{"compound": "monoclinic ordered W₀.₅Mo₀.₅S₀.₅Se₁.₅", "space_group": "P2₁/m", "system": "neutral S_W defect, 24-atom supercell, referenced to the pure elements", "method": "HSE06+D3(BJ)", "remark": "doubtful: it includes the strain energy of another functional's geometry", "E_form [eV]": 5.64}
{"compound": "orthorhombic Te₂SeO₇", "space_group": "Pmn2₁", "method": "SevenNet-l3i5+D3(BJ) (machine-learned potential)", "bulk modulus K [GPa]": 28}
{"compound": "tetragonal tetraberyllium boride", "space_group": "P4/nmm", "system": "Zn_Be defect (11-fold site), with 6.25% zinc", "method": "HSE06", "electronic DOS in a window of about ±0.4 eV centered on the Fermi energy [states/eV per atom]": 0.085}
{"compound": "triclinic Ta₂Mo₃S₅Se₅", "space_group": "P1", "system": "Cr_Mo defect (next to 4 S and 2 Se), 1 of 6 replaced", "method": "vdW-DF2", "remark": "doubtful: it includes the strain energy of another functional's geometry", "substitution energy [eV]": 0.91}
{"compound": "monoclinic Ba₂NiB₂O₆", "space_group": "C2/m", "method": "PBEsol", "remark": "doubtful", "reciprocal of the direction-averaged inverse hole effective mass [m_e]": 5.169}
{"compound": "orthorhombic Sr₂Ag", "space_group": "Pnma", "method": "r²SCAN+SOC", "formation enthalpy [eV per atom]": -0.18}
{"compound": "orthorhombic TaTi₃C₄", "space_group": "Cmmm", "system": "neutral V_Ta defect, 48-site supercell", "method": "MS-PBEl", "electronic DOS in a window of about ±0.4 eV centered on the Fermi energy [states/eV per atom]": 0.214}
{"compound": "rhombohedral LiTi₃O₆", "space_group": "R3", "system": "neutral V_Ti defect (site 1 of 3), 40-atom supercell, referenced to the pure elements", "method": "mBEEF", "remark": "doubtful: it includes the strain energy of another functional's geometry", "E_form [eV]": 2.94}
{"compound": "B20 nickel monosilicide", "space_group": "P2₁3", "system": "Be_Si defect, with 25% beryllium", "method": "HSE06", "electronic DOS in a window of about ±0.4 eV centered on the Fermi energy [states/eV per atom]": 0.239}
{"compound": "hexagonal YScCTe(112̄0) surface", "space_group": "P6₃mc", "system": "t_film = 3.7 Å", "method": "HSE06", "computed minimum vertical band gap [eV]": 2.323}
{"compound": "monoclinic ordered In₀.₂₅Ga₀.₇₅Se", "space_group": "Cm", "system": "atomically thin sheet, 1-layer", "method": "LDA", "computed energy band gap [eV]": 1.59}
{"compound": "cubic DyTl₃", "space_group": "Pm3̄m", "system": "Zn_Tl defect, 1 of 24 replaced", "method": "PBEsol", "unit-cell edge length a [angstrom]": 4.677, "mean dopant-site bond length (CN = 12) [angstrom]": 3.252, "relative change in volume per atom [%]": -0.981}